First-principles data

We ran r2SCAN on NaLiGe2Cl6 (R3) and found that its shear modulus (Hill average) is 4.77 GPa, its Young's modulus (Hill average) is 12.17 GPa, its elastic constant C11 is 16.18 GPa, its elastic constant C12 is 8.10 GPa and its elastic constant C13 is 5.03 GPa.
When Cs2RbTaOF5 (I4mm) is calculated with r2SCAN, the density is 5.139 g/cm³, the mean distance to the nearest neighbour is 2.312 Å, the lattice constant a is 6.664 Å, the lattice constant c is 9.361 Å and the mean distance from the Ta site to its first shell of neighbours is 1.805 Å.
When NaMgScI6 (P312) is calculated with DD-r2SCANH, the calculated band gap is 4.16 eV.
We ran BEEF-vdW on hexagonal Mn2Ge (P6_3/mmc, #194) (alternating spin-up and spin-down (11-20) planes) and found that its volume is 13.2 Å³/atom.